Calculated properties

With r2SCAN+rVV10 (on a learned potential's structures, which DFT didn't relax again where its forces were small, with any size correction from that potential's own relaxations), we obtain for BaMgS2 (Pnma) (ion: Mg, by: vacancy, directions: 1) a migration barrier for Mg by vacancies along the easiest path of 1.67 eV.